First-principles data

With SevenNet-0 (machine-learned potential), we obtain for the (001) surface of Ti2VSi6 in C222 (12.9 Å film) a surface energy per unit area of 1.40 J/m2.
With BEEF-vdW, we obtain for a (100) slab of Y$_{4}$CoAg in C2/c, #15 (4.1 Å thin film) (remark: doubtful: it includes the strain energy of another functional's geometry) a surface energy per unit area of 1.31 J/m2.
With HISS, we obtain for a (100) slab of ordered Mg$_{0.6}$Hg$_{0.4}$Se in I$\bar{4}$m2, #119 (6.4 Å thin film) (remark: doubtful: it includes the strain energy of another functional's geometry) a surface energy per unit area of 0.41 J/m2.
With HSE, we obtain for a (11$\bar{2}$0) slab of TiTa$_{6}$Nb$_{2}$ in P$\bar{3}$m1, #164 (6.9 Å thin film) (remark: doubtful: it includes the strain energy of another functional's geometry) a surface energy per unit area of 2.47 J/m2.